Calculated properties

- loss of one H atom from adsorbed TiH(NH)F to the N/Ti-terminated TiN(100) surface, leaving Ti(NH)F* and H*: optB88-vdW//rev-vdW-DF2 (remark: the same calculation in rev-vdW-DF2 missed its lab check) activation energy from the adsorbed reactant 1.43 eV